Calculated properties

Task: estimate the r²SCAN + Boltzmann transport with a constant mean free path result for SrAu2 (Imma) (r2SCAN structure, axes a < b < c) (remark: this method missed its lab check).
Answer: apparent carrier density from the size of the mean Hall coefficient at 295 K 2.06 ×10²² cm⁻³ and Hall mobility at 295 K per nm of mean free path 1.55 cm²/(V s)

Q: What does HSE06 + Boltzmann transport with a constant mean free path give for tetragonal BaAl<sub>2</sub>Ge<sub>2</sub> (I4/mmm) (r2SCAN structure) (remark: the same calculation in r2SCAN missed its lab check)?
A: The apparent carrier density from the size of the mean Hall coefficient at 295 K is 0.351 ×10²² cm⁻³ and the Hall mobility at 295 K per nm of mean free path is 3.04 cm²/(V s).

Task: estimate the r²SCAN + Boltzmann transport with a constant mean free path result for D024 TiPt<sub>3</sub> (P6<sub>3</sub>/mmc) (r2SCAN structure) (remark: this method missed its lab check).
Answer: apparent carrier density from the size of the mean Hall coefficient at 295 K 0.232 ×10²² cm⁻³ and Hall mobility at 295 K per nm of mean free path 3.73 cm²/(V s)

Q: What does PBEsol + Boltzmann transport with a constant mean free path give for tetragonal ZrTiAs (I4/mmm) (r2SCAN structure) (remark: the same calculation in r2SCAN missed its lab check; so anisotropic that a polycrystal's value can lie far from the mean)?
A: The apparent carrier density from the size of the mean Hall coefficient at 295 K is 1.30 ×10²² cm⁻³ and the Hall mobility at 295 K per nm of mean free path is 2.79 cm²/(V s).

Q: What does HSE06 + Boltzmann transport with a constant mean free path give for Chevrel-phase YMo<sub>6</sub>S<sub>8</sub> (R-3) (r2SCAN structure) (remark: the same calculation in r2SCAN missed its lab check; so anisotropic that a polycrystal's value can lie far from the mean)?
A: The apparent carrier density from the size of the mean Hall coefficient at 295 K is 0.369 ×10²² cm⁻³ and the Hall mobility at 295 K per nm of mean free path is 3.54 cm²/(V s).

Q: What does LAK + Boltzmann transport with a constant mean free path give for Bi2Te3-type In<sub>2</sub>Te<sub>3</sub> (R-3m) (r2SCAN structure) (remark: the same calculation in r2SCAN missed its lab check; without dispersion, so weakly bound layers or chains may lie too far apart; so anisotropic that a polycrystal's value can lie far from the mean)?
A: The apparent carrier density from the size of the mean Hall coefficient at 295 K is 0.625 ×10²² cm⁻³ and the Hall mobility at 295 K per nm of mean free path is 1.28 cm²/(V s).

Task: estimate the HSE06 + Boltzmann transport with a constant mean free path result for B2 MgRh (r2SCAN structure) (remark: the same calculation in r2SCAN missed its lab check).
Answer: apparent carrier density from the size of the mean Hall coefficient at 295 K 6.50 ×10²² cm⁻³ and Hall mobility at 295 K per nm of mean free path 1.22 cm²/(V s)

Task: estimate the r²SCAN + Boltzmann transport with a constant mean free path result for hexagonal ZrP (r2SCAN structure) (remark: this method missed its lab check).
Answer: apparent carrier density from the size of the mean Hall coefficient at 295 K 0.681 ×10²² cm⁻³ and Hall mobility at 295 K per nm of mean free path 3.67 cm²/(V s)

Task: estimate the r²SCAN with spin–orbit coupling + Boltzmann transport with a constant mean free path result for hexagonal ordered ZrSb<sub>0.5</sub>P<sub>0.5</sub> (P6<sub>3</sub>/mmc) (r2SCAN structure) (remark: the same calculation in r2SCAN missed its lab check).
Answer: apparent carrier density from the size of the mean Hall coefficient at 295 K 0.444 ×10²² cm⁻³ and Hall mobility at 295 K per nm of mean free path 3.50 cm²/(V s)

Task: estimate the r²SCAN with spin–orbit coupling + Boltzmann transport with a constant mean free path result for hexagonal LaAuSb (P6<sub>3</sub>/mmc) (r2SCAN structure) (remark: the same calculation in r2SCAN missed its lab check; without dispersion, so weakly bound layers or chains may lie too far apart; its Fermi surface is small, so slight doping could change this greatly).
Answer: apparent carrier density from the size of the mean Hall coefficient at 295 K 0.0205 ×10²² cm⁻³ and Hall mobility at 295 K per nm of mean free path 7.30 cm²/(V s)

Task: estimate the r²SCAN with spin–orbit coupling + Boltzmann transport with a constant mean free path result for hexagonal SrPt<sub>3</sub>Al<sub>2</sub> (P6/mmm) (r2SCAN structure) (remark: the same calculation in r2SCAN missed its lab check; so anisotropic that a polycrystal's value can lie far from the mean).
Answer: apparent carrier density from the size of the mean Hall coefficient at 295 K 2.50 ×10²² cm⁻³ and Hall mobility at 295 K per nm of mean free path 1.39 cm²/(V s)

Q: What does r²SCAN + Boltzmann transport with a constant mean free path give for tetragonal La<sub>3</sub>V<sub>2</sub>N<sub>6</sub> (I4/mmm) (r2SCAN structure) (remark: this method missed its lab check; so anisotropic that a polycrystal's value can lie far from the mean)?
A: The apparent carrier density from the size of the mean Hall coefficient at 295 K is 0.401 ×10²² cm⁻³ and the Hall mobility at 295 K per nm of mean free path is 4.97 cm²/(V s).

Q: What does r²SCAN + Boltzmann transport with a constant mean free path give for cubic Nb<sub>3</sub>Al<sub>2</sub>C (P4<sub>1</sub>32) (r2SCAN structure) (remark: this method missed its lab check)?
A: The apparent carrier density from the size of the mean Hall coefficient at 295 K is 0.480 ×10²² cm⁻³ and the Hall mobility at 295 K per nm of mean free path is 3.72 cm²/(V s).

Task: estimate the HSE06 + Boltzmann transport with a constant mean free path result for NiAs-type PtPb (r2SCAN structure) (remark: the same calculation in r2SCAN missed its lab check; the mean Hall coefficient's sign depends on the scattering that is assumed).
Answer: apparent carrier density from the size of the mean Hall coefficient at 295 K 32.4 ×10²² cm⁻³ and Hall mobility at 295 K per nm of mean free path 0.184 cm²/(V s)

Q: What does r²SCAN with spin–orbit coupling + Boltzmann transport with a constant mean free path give for hexagonal LuRh<sub>3</sub>B<sub>2</sub> (P6/mmm) (r2SCAN structure) (remark: the same calculation in r2SCAN missed its lab check; may not be converged; so anisotropic that a polycrystal's value can lie far from the mean)?
A: The apparent carrier density from the size of the mean Hall coefficient at 295 K is 4.36 ×10²² cm⁻³ and the Hall mobility at 295 K per nm of mean free path is 1.13 cm²/(V s).

Task: estimate the PBEsol + Boltzmann transport with a constant mean free path result for Nb7As4 (C2/m) (r2SCAN structure, axes b < c < a) (remark: the same calculation in r2SCAN missed its lab check).
Answer: apparent carrier density from the size of the mean Hall coefficient at 295 K 6.92 ×10²² cm⁻³ and Hall mobility at 295 K per nm of mean free path 0.405 cm²/(V s)

Task: estimate the HSE06 + Boltzmann transport with a constant mean free path result for monoclinic HfTe<sub>3</sub> (P2<sub>1</sub>/m) (r2SCAN structure, axes b < a < c) (remark: the same calculation in r2SCAN missed its lab check; without dispersion, so weakly bound layers or chains may lie too far apart; so anisotropic that a polycrystal's value can lie far from the mean; numerically unsure, as it hardly conducts in one direction).
Answer: apparent carrier density from the size of the mean Hall coefficient at 295 K 0.214 ×10²² cm⁻³

Task: estimate the PBEsol + Boltzmann transport with a constant mean free path result for Y2Rh3Sn5 (Cmc21) (r2SCAN structure, axes a < c < b) (remark: the same calculation in r2SCAN missed its lab check; so anisotropic that a polycrystal's value can lie far from the mean).
Answer: apparent carrier density from the size of the mean Hall coefficient at 295 K 1.15 ×10²² cm⁻³ and Hall mobility at 295 K per nm of mean free path 2.37 cm²/(V s)

Q: What does r²SCAN + Boltzmann transport with a constant mean free path give for LaCu2Ge2 (I4/mmm) (r2SCAN structure) (remark: this method missed its lab check)?
A: The apparent carrier density from the size of the mean Hall coefficient at 295 K is 1.77 ×10²² cm⁻³ and the Hall mobility at 295 K per nm of mean free path is 2.26 cm²/(V s).

Task: estimate the PBEsol + Boltzmann transport with a constant mean free path result for cubic YB<sub>6</sub> (Pm-3m) (r2SCAN structure) (remark: the same calculation in r2SCAN missed its lab check).
Answer: apparent carrier density from the size of the mean Hall coefficient at 295 K 3.12 ×10²² cm⁻³ and Hall mobility at 295 K per nm of mean free path 1.29 cm²/(V s)

Task: estimate the r²SCAN with spin–orbit coupling + Boltzmann transport with a constant mean free path result for tetragonal Zr<sub>5</sub>Te<sub>4</sub> (I4/m) (r2SCAN structure) (remark: the same calculation in r2SCAN missed its lab check).
Answer: apparent carrier density from the size of the mean Hall coefficient at 295 K 3.86 ×10²² cm⁻³ and Hall mobility at 295 K per nm of mean free path 0.622 cm²/(V s)

Task: estimate the r²SCAN with spin–orbit coupling + Boltzmann transport with a constant mean free path result for Heusler LaAg<sub>2</sub>In (r2SCAN structure) (remark: the same calculation in r2SCAN missed its lab check; the lattice has imaginary phonons at 295 K in one or more functionals).
Answer: apparent carrier density from the size of the mean Hall coefficient at 295 K 1.89 ×10²² cm⁻³ and Hall mobility at 295 K per nm of mean free path 1.74 cm²/(V s)

Q: What does HSE06 + Boltzmann transport with a constant mean free path give for triclinic Rh<sub>3</sub>Ga<sub>5</sub> (P-1) (r2SCAN structure, axes a < b < c) (remark: the same calculation in r2SCAN missed its lab check)?
A: The apparent carrier density from the size of the mean Hall coefficient at 295 K is 2.04 ×10²² cm⁻³ and the Hall mobility at 295 K per nm of mean free path is 0.556 cm²/(V s).

Task: estimate the r²SCAN + Boltzmann transport with a constant mean free path result for Cs (Fm-3m) (r2SCAN structure) (remark: this method missed its lab check).
Answer: apparent carrier density from the size of the mean Hall coefficient at 295 K 0.821 ×10²² cm⁻³ and Hall mobility at 295 K per nm of mean free path 2.41 cm²/(V s)

Task: estimate the r²SCAN with spin–orbit coupling + Boltzmann transport with a constant mean free path result for tetragonal Pd<sub>5</sub>HgSe (P4/mmm) (r2SCAN structure) (remark: the same calculation in r2SCAN missed its lab check).
Answer: apparent carrier density from the size of the mean Hall coefficient at 295 K 1.79 ×10²² cm⁻³ and Hall mobility at 295 K per nm of mean free path 1.29 cm²/(V s)

Task: estimate the LAK + Boltzmann transport with a constant mean free path result for hexagonal ScNiSn (P-62m) (r2SCAN structure) (remark: the same calculation in r2SCAN missed its lab check; so anisotropic that a polycrystal's value can lie far from the mean; numerically unsure, as it hardly conducts in one direction).
Answer: apparent carrier density from the size of the mean Hall coefficient at 295 K 0.310 ×10²² cm⁻³

Task: estimate the HSE06 + Boltzmann transport with a constant mean free path result for orthorhombic LaTe<sub>2</sub> (Pma2) (r2SCAN structure, axes b < a < c) (remark: the same calculation in r2SCAN missed its lab check; without dispersion, so weakly bound layers or chains may lie too far apart; its Fermi surface is small, so slight doping could change this greatly; so anisotropic that a polycrystal's value can lie far from the mean).
Answer: apparent carrier density from the size of the mean Hall coefficient at 295 K 0.00701 ×10²² cm⁻³ and Hall mobility at 295 K per nm of mean free path 9.39 cm²/(V s)

Q: What does HSE06 + Boltzmann transport with a constant mean free path give for HfAs2 (Pnma) (r2SCAN structure, axes b < a < c) (remark: the same calculation in r2SCAN missed its lab check; so anisotropic that a polycrystal's value can lie far from the mean)?
A: The apparent carrier density from the size of the mean Hall coefficient at 295 K is 0.412 ×10²² cm⁻³ and the Hall mobility at 295 K per nm of mean free path is 1.31 cm²/(V s).

Task: estimate the LAK + Boltzmann transport with a constant mean free path result for Nb4V2Si5 (Ibam) (r2SCAN structure, axes c < a < b) (remark: the same calculation in r2SCAN missed its lab check).
Answer: apparent carrier density from the size of the mean Hall coefficient at 295 K 4.51 ×10²² cm⁻³ and Hall mobility at 295 K per nm of mean free path 0.695 cm²/(V s)

Task: estimate the PBEsol + Boltzmann transport with a constant mean free path result for orthorhombic NiSi<sub>2</sub>P<sub>3</sub> (Imm2) (r2SCAN structure, axes a < c < b) (remark: the same calculation in r2SCAN missed its lab check; so anisotropic that a polycrystal's value can lie far from the mean).
Answer: apparent carrier density from the size of the mean Hall coefficient at 295 K 0.376 ×10²² cm⁻³ and Hall mobility at 295 K per nm of mean free path 5.04 cm²/(V s)

Q: What does LAK + Boltzmann transport with a constant mean free path give for L21 Cu<sub>2</sub>TiAl (r2SCAN structure) (remark: the same calculation in r2SCAN missed its lab check)?
A: The apparent carrier density from the size of the mean Hall coefficient at 295 K is 3.24 ×10²² cm⁻³ and the Hall mobility at 295 K per nm of mean free path is 1.67 cm²/(V s).

Task: estimate the PBEsol + Boltzmann transport with a constant mean free path result for hexagonal ordered Mg<sub>0.75</sub>Cd<sub>0.25</sub> (P6<sub>3</sub>/mmc) (r2SCAN structure) (remark: the same calculation in r2SCAN missed its lab check).
Answer: apparent carrier density from the size of the mean Hall coefficient at 295 K 3.53 ×10²² cm⁻³ and Hall mobility at 295 K per nm of mean free path 1.35 cm²/(V s)